DFT results

## unsupported (011) nanosheet comprising 8 cationic layers of orthorhombic Pca21-Hf0.5Zr0.5O2, polar c axis, alternating Hf and Zr planes, 3 O adsorbed as peroxide on each surface per 37 Å² cell
r2SCAN on r2SCAN+rVV10 geometries results
remark: not checked against measurements
energy of the crystal that it was cut from relative to the bulk monoclinic (P21/c) phase: 54.6 meV per cation
vacuum level at the polarization's positive face minus that at its negative face: -1.17 eV